Within scattering in proportion to the density of states in r²SCAN with spin-orbit coupling, hexagonal zinc sulfide (P6_222, hexagonal) (temperature: 600, doping: 20) is found to have an n-type Seebeck coefficient S (n = 10²⁰ cm⁻³, T = 600 K, scattering rate ∝ DOS) of -9 uV/K and a thermopower at p = 10²⁰ cm⁻³ and T = 600 K with a scattering rate proportional to the density of states of 79 uV/K.
Within Boltzmann transport with scattering in proportion to the density of states (r²SCAN's bands fitted to HSE06's, with spin-orbit coupling), Bi2SnTe4 (R-3m) (temperature: 600, bands: hse06, doping: 20) is found to have an n-type Seebeck coefficient S (n = 10²⁰ cm⁻³, T = 600 K, scattering rate ∝ DOS) of -28 uV/K and a thermopower at p = 10²⁰ cm⁻³ and T = 600 K with a scattering rate proportional to the density of states of 15 uV/K.